DFT results

Mo$_5$W$_3$ in P4mm / EAM (force field) / C44: 127.2 GPa / Poisson's ratio (Voigt–Reuss–Hill average): 0.296 / polycrystalline longitudinal sound velocity: 5.848 km/s / transverse wave speed c$_T$ in a polycrystalline solid: 3.148 km/s / Debye temperature from elastic constants: 417.0 K
Zr6PdSi2 in P-62m / GGA-PBEsol / density of electronic states g(E) within roughly 0.2 eV on either side of the Fermi level: 1.002 states/eV per atom / Hill-averaged shear modulus G$_H$: 59.43 GPa / modulus of elasticity (Hill average): 154.8 GPa / C11: 214.8 GPa / C12: 86.33 GPa / C13: 101.5 GPa
CoGe$_2$ in Fm-3m, same cell size and shape as CoSi$_2$ / SCAN / magnetic moment per atom: 0.0 μ_B/atom
AgMgBa in P4/nmm / GGA-PBEsol / heat of formation: -0.2 eV/atom
MgGeSe$_2$ in R-3m / Hartree-Fock / calculated lowest direct band-gap energy E$_{dir}$: 6.659 eV
Zn$_4$AgAu$_3$ in R-3m, applied [0001]–[11-20] shear of +2.25% / r²SCAN / calculated band gap: 0.0 eV
ZnHg3Se4 in I-42m / r2SCAN+D4+SOC / calculated band gap: 0.0 eV
Cu$_2$PtHf$_3$ in P4/mmm / HSE06 / calculated band gap: 0.0 eV
CrB-type YGe in Cmcm, -2.4% uniaxial strain along [100] / MS-B86bl / average volume per atom: 23 Å³ per atom
Al$_3$Li in Cmmm / GGA-PBEsol / average volume per atom: 16 Å³ per atom
Sc4Nb4SnGe3 in I4mm / GGA-PBEsol (remark: doubtful: the cell and its end members may not have kept one structure) / mixing energy relative to ScNbGe and ScNbSn in the P4/nmm structure: 15.81 meV atom⁻¹
InAg$_2$Zr in F-43m / GGA-PBEsol / room-temperature resistivity: 30 μΩ-cm
Zn$_3$HgSe$_2$Te$_2$ in P3m1 / HSE06 / calculated band gap: 0.5 eV
Ga$_2$LiNaSe$_4$ in I-4 / r²SCAN / heat of formation: -1.0 eV/atom
ZnCd$_3$S$_3$Te in P3m1, biaxial ε$_∥$ = -3%, (0001) plane / LDA / calculated band gap: 0.0 eV
GaCuPdIr in F-43m, biaxial ε$_∥$ = +2%, (001) plane / PET-MAD-S 1.6 (machine-learned potential) / average volume per atom: 14 Å³ per atom